Computed values

We ran DFT-PBEsol on rhombohedral zinc hafnium oxide (ZnHfO<sub>3</sub>) (R-3) and found that its shear modulus (Hill average) is 39.80 GPa, its Young's modulus (Hill average) is 110.7 GPa, its elastic constant C11 is 298.6 GPa, its elastic constant C12 is 167.6 GPa and its elastic constant C13 is 101.2 GPa.
We ran PET-OMat-S (machine-learned potential) on Sr3CaSb8 (Cm) and found that its shear modulus (Hill average) is 18.23 GPa, its Young's modulus (Hill average) is 45.78 GPa, its highest zone-centre vibration of the computed cell is 156.0 cm⁻¹, its energy of mixing from SrSb2 and CaSb2 in the P21/m structure is 5.059 meV/atom, its Poisson's ratio (Hill average) is 0.256 and its longitudinal speed of sound in a polycrystal is 3.159 km/s.
When tetragonal LiSr<sub>2</sub>PO (P4/mmm) is calculated with DFT-PBEsol, the shear modulus (Hill average) is 45.53 GPa, the Young's modulus (Hill average) is 109.2 GPa, the elastic constant C11 is 141.6 GPa, the elastic constant C12 is 29.75 GPa, the elastic constant C13 is 26.78 GPa and the elastic constant C33 is 101.2 GPa.
We ran SevenNet-l3i5 (machine-learned potential) on monoclinic Cd<sub>2</sub>HgZnTeSe<sub>2</sub>S (Pm) and found that its shear modulus (Hill average) is 14.69 GPa, its Young's modulus (Hill average) is 39.70 GPa, its highest zone-centre vibration of the computed cell is 244.1 cm⁻¹, its energy of mixing from Cd2HgZnSe3S and Cd2HgZnTe3S in the Pmm2 structure is 6.579 meV/atom, its Poisson's ratio (Hill average) is 0.351 and its longitudinal speed of sound in a polycrystal is 3.321 km/s.
When tetragonal mercury zinc sulfide (Hg<sub>3</sub>Zn<sub>4</sub>S<sub>7</sub>) (I-4m2) is calculated with PET-OMAD-S (machine-learned potential), the shear modulus (Hill average) is 24.65 GPa, the Young's modulus (Hill average) is 66.02 GPa, the elastic constant C11 is 106.9 GPa, the elastic constant C12 is 37.72 GPa, the elastic constant C13 is 59.35 GPa and the elastic constant C33 is 89.85 GPa.
We ran DFT-r2SCAN on Ca2WSeO8 (I-4) and found that its shear modulus (Hill average) is 41.99 GPa, its Young's modulus (Hill average) is 108.9 GPa, its highest zone-centre vibration of the computed cell is 928.6 cm⁻¹, its energy of mixing from CaWO4 and CaSeO4 in the I41/a structure is -1.708 meV/atom, its Poisson's ratio (Hill average) is 0.296 and its longitudinal speed of sound in a polycrystal is 5.337 km/s.
When orthorhombic Y<sub>3</sub>Ag<sub>2</sub>AuCu<sub>3</sub>In<sub>3</sub> (Imm2) is calculated with PET-MAD-S 1.6 (machine-learned potential), the shear modulus (Hill average) is 23.61 GPa, the Young's modulus (Hill average) is 64.30 GPa, the highest zone-centre vibration of the computed cell is 169.8 cm⁻¹, the energy of mixing from YAgCuIn and YAuCuIn in the F-43m structure is -2.300 meV/atom, the Poisson's ratio (Hill average) is 0.362 and the longitudinal speed of sound in a polycrystal is 3.574 km/s.
We ran DFT-PBEsol on monoclinic copper cadmium aluminum sulfide (CuCdAlS<sub>3</sub>) (Cm) and found that its shear modulus (Hill average) is 26.85 GPa, its Young's modulus (Hill average) is 72.25 GPa, its Poisson's ratio (Hill average) is 0.345, its longitudinal speed of sound in a polycrystal is 5.254 km/s and its transverse speed of sound in a polycrystal is 2.553 km/s.
We ran PET-OMat-S (machine-learned potential) on tetragonal Zn<sub>2</sub>SnGeAs<sub>4</sub> (I-4) and found that its shear modulus (Hill average) is 32.65 GPa, its Young's modulus (Hill average) is 81.63 GPa, its elastic constant C11 is 82.44 GPa, its elastic constant C12 is 40.07 GPa, its elastic constant C13 is 40.00 GPa and its elastic constant C33 is 84.94 GPa.
When tetragonal sodium barium phosphide (NaBaP) (P4/nmm) is calculated with PET-OMat-S (machine-learned potential), the shear modulus (Hill average) is 18.92 GPa, the Young's modulus (Hill average) is 47.38 GPa, the elastic constant C11 is 62.57 GPa, the elastic constant C12 is 14.41 GPa, the elastic constant C13 is 21.72 GPa and the elastic constant C33 is 46.99 GPa.
We ran DFT-PBEsol on cubic KRbNaInF<sub>6</sub> (F-43m) and found that its shear modulus (Hill average) is 22.71 GPa, its Young's modulus (Hill average) is 57.68 GPa, its highest zone-centre vibration of the computed cell is 510.7 cm⁻¹, its Poisson's ratio (Hill average) is 0.270, its longitudinal speed of sound in a polycrystal is 4.304 km/s and its transverse speed of sound in a polycrystal is 2.417 km/s.
When rhombohedral CaGeTe<sub>2</sub> (R-3m) is calculated with PET-OMat-S (machine-learned potential), the shear modulus (Hill average) is 28.83 GPa, the Young's modulus (Hill average) is 70.43 GPa, the elastic constant C11 is 73.96 GPa, the elastic constant C12 is 19.05 GPa, the elastic constant C13 is 28.91 GPa and the elastic constant C33 is 79.11 GPa.
We ran PET-OMat-S (machine-learned potential) on tetragonal lanthanum cobalt tin boride (LaCo<sub>2</sub>Sn<sub>2</sub>B) (P4/mmm) and found that its shear modulus (Hill average) is 45.21 GPa, its Young's modulus (Hill average) is 118.2 GPa, its elastic constant C11 is 198.1 GPa, its elastic constant C12 is 64.65 GPa, its elastic constant C13 is 76.50 GPa and its elastic constant C33 is 116.9 GPa.
When orthorhombic Li<sub>2</sub>ZnSiS<sub>4</sub> (Pmn2<sub>1</sub>) is calculated with PET-OMat-S+D3(BJ) (machine-learned potential), the shear modulus (Hill average) is 19.89 GPa, the Young's modulus (Hill average) is 52.80 GPa, the Poisson's ratio (Hill average) is 0.328, the longitudinal speed of sound in a polycrystal is 5.444 km/s, the transverse speed of sound in a polycrystal is 2.757 km/s and the elastic Debye temperature is 346.7 K.
We ran PET-MAD-S 1.6 (machine-learned potential) on In2GaAsPSb (Cm) and found that its shear modulus (Hill average) is 29.33 GPa, its Young's modulus (Hill average) is 74.79 GPa, its Poisson's ratio (Hill average) is 0.275, its Vickers hardness (empirical estimate) is 4.429 GPa, its longitudinal speed of sound in a polycrystal is 4.217 km/s and its transverse speed of sound in a polycrystal is 2.349 km/s.
We ran SevenNet-l3i5 (machine-learned potential) on CdZn3O4 (R3m) and found that its shear modulus (Hill average) is 30.81 GPa, its Young's modulus (Hill average) is 85.23 GPa, its elastic constant C11 is 170.4 GPa, its elastic constant C12 is 93.57 GPa, its elastic constant C13 is 89.25 GPa and its elastic constant C33 is 217.3 GPa.
We ran SevenNet-l3i5 (machine-learned potential) on tetragonal magnesium zinc selenide (Mg<sub>3</sub>Zn<sub>2</sub>Se<sub>5</sub>) (I-4m2) and found that its shear modulus (Hill average) is 16.77 GPa, its Young's modulus (Hill average) is 44.95 GPa, its elastic constant C11 is 74.47 GPa, its elastic constant C12 is 24.61 GPa, its elastic constant C13 is 40.30 GPa and its elastic constant C33 is 61.24 GPa.
We ran vdW-DF2 on tetragonal YIn<sub>2</sub>Al intermetallic (P4/mmm) and found that its shear modulus (Hill average) is 20.48 GPa, its Young's modulus (Hill average) is 53.18 GPa, its elastic constant C11 is 71.05 GPa, its elastic constant C12 is 29.02 GPa, its elastic constant C13 is 31.51 GPa and its elastic constant C33 is 68.85 GPa.
We ran PET-OMAD-S+D3(BJ) (machine-learned potential) on Ag2ZnGeS4 (#7) and found that its shear modulus (Hill average) is 17.58 GPa, its Young's modulus (Hill average) is 48.85 GPa, its Poisson's ratio (Hill average) is 0.389, its longitudinal speed of sound in a polycrystal is 4.425 km/s, its transverse speed of sound in a polycrystal is 1.885 km/s and its elastic Debye temperature is 232.9 K.
When trigonal La<sub>3</sub>Sb<sub>2</sub>S (P-3m1) is calculated with MACE-MPA-0 (machine-learned potential), the shear modulus (Hill average) is 30.80 GPa, the Young's modulus (Hill average) is 77.97 GPa, the elastic constant C11 is 91.90 GPa, the elastic constant C12 is 32.37 GPa, the elastic constant C13 is 42.08 GPa and the elastic constant C33 is 82.13 GPa.
When cubic La<sub>4</sub>Ni<sub>3</sub>PtBi<sub>4</sub> intermetallic (P-43m) is calculated with DFT-PBEsol, the shear modulus (Hill average) is 40.16 GPa, the Young's modulus (Hill average) is 103.6 GPa, the highest zone-centre vibration of the computed cell is 160.3 cm⁻¹, the energy of mixing from LaNiBi and LaPtBi in the F-43m structure is 8.678 meV/atom, the Poisson's ratio (Hill average) is 0.290 and the longitudinal speed of sound in a polycrystal is 3.731 km/s.
When monoclinic barium strontium lutetium selenide (BaSrLu<sub>2</sub>Se<sub>6</sub>) (Cm) is calculated with DFT-PBEsol, the shear modulus (Hill average) is 14.85 GPa, the Young's modulus (Hill average) is 38.33 GPa, the Poisson's ratio (Hill average) is 0.291, the longitudinal speed of sound in a polycrystal is 2.939 km/s and the transverse speed of sound in a polycrystal is 1.597 km/s.
We ran PET-MAD-S 1.6 (machine-learned potential) on TiTa2Ru (Immm) and found that its shear modulus (Hill average) is 95.43 GPa, its Young's modulus (Hill average) is 244.7 GPa, its Poisson's ratio (Hill average) is 0.282, its longitudinal speed of sound in a polycrystal is 4.937 km/s, its transverse speed of sound in a polycrystal is 2.720 km/s and its elastic Debye temperature is 354.9 K.
When rhombohedral In<sub>3</sub>B<sub>2</sub>AsSb<sub>4</sub> (R3m) is calculated with PET-MAD-S 1.6 (machine-learned potential), the shear modulus (Hill average) is 27.31 GPa, the Young's modulus (Hill average) is 70.11 GPa, the elastic constant C11 is 83.01 GPa, the elastic constant C12 is 28.93 GPa, the elastic constant C13 is 35.57 GPa and the elastic constant C33 is 133.8 GPa.